Computed values

Task: estimate the r²SCAN result for the Lu-Pd-Al compound LuPdAl in P-62m (remark: not checked against measurements; the lattice has imaginary phonons at 295 K in one or more functionals).
Answer: AFS (sum of spin-up and spin-down) 24.7 Å⁻², Fermi velocity averaged over the Fermi surface 5.72 ×10⁵ m/s and density of states at the Fermi level 0.562 states/(eV atom)

Task: estimate the LAK result for D022 Al3Nb in I4/mmm (D022 structure) (remark: not checked against measurements).
Answer: AFS (sum of spin-up and spin-down) 3.84 Å⁻², Fermi velocity averaged over the Fermi surface 4.02 ×10⁵ m/s and density of states at the Fermi level 0.151 states/(eV atom)

Q: What does HSE06 give for D022 TiAl₃ (D0_22 structure) (remark: not checked against measurements)?
A: The AFS (sum of spin-up and spin-down) is 21.2 Å⁻², the Fermi velocity averaged over the Fermi surface is 6.83 ×10⁵ m/s and the density of states at the Fermi level is 0.324 states/(eV atom).

Q: What does HSE06 give for ZrSi2-type LuGe₂ (remark: not checked against measurements)?
A: The AFS (sum of spin-up and spin-down) is 23.6 Å⁻², the Fermi velocity averaged over the Fermi surface is 9.99 ×10⁵ m/s and the density of states at the Fermi level is 0.331 states/(eV atom).

Task: estimate the TASK result for cubic Laves phase Al2La in Fd-3m (remark: not checked against measurements).
Answer: AFS (sum of spin-up and spin-down) 17.2 Å⁻², Fermi velocity averaged over the Fermi surface 5.39 ×10⁵ m/s and density of states at the Fermi level 0.508 states/(eV atom)

Task: estimate the LAK result for the yttrium nickel boride YNi₄B in P6/mmm (remark: not checked against measurements).
Answer: AFS (sum of spin-up and spin-down) 19.3 Å⁻², Fermi velocity averaged over the Fermi surface 4.33 ×10⁵ m/s and density of states at the Fermi level 0.363 states/(eV atom)

Q: What does r²SCAN with spin–orbit coupling give for Ni₃Mg₂Si Laves phase (remark: not checked against measurements)?
A: The AFS (sum of spin-up and spin-down) is 18.5 Å⁻², the Fermi velocity averaged over the Fermi surface is 4.55 ×10⁵ m/s and the density of states at the Fermi level is 0.390 states/(eV atom).

Task: estimate the r²SCAN with spin–orbit coupling result for Cu3Au-type Cu₃Pd (remark: not checked against measurements).
Answer: AFS (sum of spin-up and spin-down) 36.9 Å⁻², Fermi velocity averaged over the Fermi surface 8.52 ×10⁵ m/s and density of states at the Fermi level 0.386 states/(eV atom)

Q: What does HSE06 give for the lithium nickel silicide LiNi₂Si in Fm-3m (remark: not checked against measurements; this method has a lower state, which isn't used)?
A: The AFS (sum of spin-up and spin-down) is 48.2 Å⁻², the Fermi velocity averaged over the Fermi surface is 8.16 ×10⁵ m/s and the density of states at the Fermi level is 0.404 states/(eV atom).

Q: What does HSE06 give for the nickel silicide Ni₃Si in Pm-3m (remark: not checked against measurements; this method has a lower state, which isn't used)?
A: The AFS (sum of spin-up and spin-down) is 9.37 Å⁻², the Fermi velocity averaged over the Fermi surface is 2.34 ×10⁵ m/s and the density of states at the Fermi level is 0.348 states/(eV atom).

Q: What does r²SCAN with spin–orbit coupling give for PbHf₂C MAX phase (remark: not checked against measurements)?
A: The AFS (sum of spin-up and spin-down) is 21.5 Å⁻², the Fermi velocity averaged over the Fermi surface is 7.16 ×10⁵ m/s and the density of states at the Fermi level is 0.371 states/(eV atom).

Task: estimate the r²SCAN result for CrB-type ZrSi (remark: not checked against measurements).
Answer: AFS (sum of spin-up and spin-down) 13.1 Å⁻², Fermi velocity averaged over the Fermi surface 6.40 ×10⁵ m/s and density of states at the Fermi level 0.242 states/(eV atom)